First-principles data

* W(110) slab with a p(2×1) array of O adatoms in threefold-coordinated hollows (½ monolayer), surface W atom (bonded to 2 O, H and 10 W; 1.2 Å below the adsorbate-free surface's top heavy atom; one of 2 alike) beside the adsorbed product of the step H2 → H* + H* (H2 dissociates at a bond to H), coverage 0.88 per nm²: r2SCAN ΔSCF on r2SCAN+rVV10 geometries (remark: its lab check passed, but had no case like this; the product may have lower forms) W 4f7/2 core-level binding energy (CLBE, Fermi-level reference, aligned to one measured peak) 31.81 eV, binding energy offset of the tungsten 4f7/2 photoemission peak from the substrate's own peak 0.42 eV, initial-state term of ΔE$_B$(W 4f7/2) relative to the substrate line 0.55 eV, final-state contribution to the W 4f7/2 core-level shift relative to the substrate peak -0.13 eV